{"compound": "rhombohedral NiCu3O6", "space_group": "R-3", "method": "r²SCAN+U", "net magnetic moment [μB per atom]": 0.10}